Formula	Case	Theory	Remark	Base-10 logarithm of the per-site reverse rate constant in s⁻¹ at 300 °C and unit coverages
reaction Mo(C6H6)* → Mo(cyclo[CCHCHCHCHCH])* + H* on Si-terminated Mo3Si(110) precovered with 17.7 Si per nm²	periodic surface cell of 1.35 square nanometres	harmonic transition-state theory on optB88-vdW//rev-vdW-DF2	the same calculation in rev-vdW-DF2 missed its lab check on clean surfaces' barriers; the surface itself rearranges; the layer rearranges into a lower form than its reference; the barrier may be far too high, as the path may not begin at the reactant's lowest pose; the search may have missed a lower arrangement of the layer; the barrier may be too low, as DFT didn't follow the whole path	0.8
the reaction H2O* → OH* + H* on Mo(110) precovered with 2.3 (EtCp) per nm²	1.75 nm² cell	harmonic transition-state theory on RPBE//rev-vdW-DF2	-	-0.3